DFT results

## pristine Cu(111), dicarbonyl(cyclopentadienyl)cobalt adsorbed on a full inhibitor layer of acetylacetone (enol) (bound by Hacac → C5H7O2* + ½ H2; 2.7 per nm²), less one molecule per cell,, lateral cell area: 1.48 nm²
r2SCAN+rVV10 results
remark: the inhibitors move aside, over an unknown barrier
nearest-neighbor distance from the molecule's Co to surface Cu: 2.55 Å
nearest-neighbor distance from the molecule's C to surface Cu: 2.00 Å
Δz of the precursor's Co from the undisturbed layer's top heavy atom, positive above it: -1.3 Å
Bader charge of the adsorbate: -0.44 e